DFT results

| Compound | Space group | Functional | Result |
|---|---|---|---|
| Zr2AlSb3 | P-4m2 | DFT-r2SCAN | orbital-resolved DOS at E_F for Zr 4d (eV⁻¹ per Zr atom) 0.54; orbital-resolved DOS at E_F for Al 3p (eV⁻¹ per Al atom) 0.23; orbital-resolved DOS at E_F for Sb 5s (eV⁻¹ per Sb atom) 0.008; orbital-resolved DOS at E_F for Sb 5p (eV⁻¹ per Sb atom) 0.17 |
| Mg2PtGa6 | C2/m | DFT-r2SCAN | orbital-resolved DOS at E_F for Pt 5d (eV⁻¹ per Pt atom) 0.23; orbital-resolved DOS at E_F for Ga 4s (eV⁻¹ per Ga atom) 0.099; orbital-resolved DOS at E_F for Ga 4p (eV⁻¹ per Ga atom) 0.26 |
| Ni7CuZn4 | P-1 | DFT-r2SCAN | orbital-resolved DOS at E_F for Ni 3d (eV⁻¹ per Ni atom) 0.97; orbital-resolved DOS at E_F for Cu 3d (eV⁻¹ per Cu atom) 0.17; orbital-resolved DOS at E_F for Zn 3d (eV⁻¹ per Zn atom) 0.012 |
| Ba3Pd2Ga2 | Immm | DFT-r2SCAN | orbital-resolved DOS at E_F for Ba 5d (eV⁻¹ per Ba atom) 0.51; orbital-resolved DOS at E_F for Pd 4d (eV⁻¹ per Pd atom) 0.14; orbital-resolved DOS at E_F for Ga 4s (eV⁻¹ per Ga atom) 0.038; orbital-resolved DOS at E_F for Ga 4p (eV⁻¹ per Ga atom) 0.54 |
| TiPtSi | P2_1/m | DFT-r2SCAN | orbital-resolved DOS at E_F for Ti 3d (eV⁻¹ per Ti atom) 0.82; orbital-resolved DOS at E_F for Pt 5d (eV⁻¹ per Pt atom) 0.13; orbital-resolved DOS at E_F for Si 3p (eV⁻¹ per Si atom) 0.070 |
| Co3Al3Si | R-3m | DFT-r2SCAN | orbital-resolved DOS at E_F for Co 3d (eV⁻¹ per Co atom) 0.46; orbital-resolved DOS at E_F for Al 3p (eV⁻¹ per Al atom) 0.21; orbital-resolved DOS at E_F for Si 3p (eV⁻¹ per Si atom) 0.23 |
| 6H-SrIrO3 | - | DFT-r2SCAN | orbital-resolved DOS at E_F for Sr 4d (eV⁻¹ per Sr atom) 0.042; orbital-resolved DOS at E_F for Ir 5d (eV⁻¹ per Ir atom) 1.26; orbital-resolved DOS at E_F for O 2p (eV⁻¹ per O atom) 0.22 |
| CaLaAu2 | Amm2 | DFT-r2SCAN | orbital-resolved DOS at E_F for Ca 3d (eV⁻¹ per Ca atom) 0.43; orbital-resolved DOS at E_F for La 5d (eV⁻¹ per La atom) 1.24; orbital-resolved DOS at E_F for La 4f (eV⁻¹ per La atom) 0.14; orbital-resolved DOS at E_F for Au 5d (eV⁻¹ per Au atom) 0.045 |
| Y5PdIn2 | Pbam | DFT-r2SCAN | orbital-resolved DOS at E_F for Y 4d (eV⁻¹ per Y atom) 0.86; orbital-resolved DOS at E_F for Pd 4d (eV⁻¹ per Pd atom) 0.18; orbital-resolved DOS at E_F for In 5s (eV⁻¹ per In atom) 0.015; orbital-resolved DOS at E_F for In 5p (eV⁻¹ per In atom) 0.33 |
| Ti6O | P-31m | DFT-r2SCAN | orbital-resolved DOS at E_F for Ti 3d (eV⁻¹ per Ti atom) 0.68; orbital-resolved DOS at E_F for O 2p (eV⁻¹ per O atom) 0.015 |
| TiV8 | I4/mmm | DFT-r2SCAN | orbital-resolved DOS at E_F for Ti 3d (eV⁻¹ per Ti atom) 0.85; orbital-resolved DOS at E_F for V 3d (eV⁻¹ per V atom) 0.99 |
| V4AlC3 MAX phase | P6_3/mmc | DFT-r2SCAN | orbital-resolved DOS at E_F for V 3d (eV⁻¹ per V atom) 0.73; orbital-resolved DOS at E_F for Al 3p (eV⁻¹ per Al atom) 0.072; orbital-resolved DOS at E_F for C 2p (eV⁻¹ per C atom) 0.028 |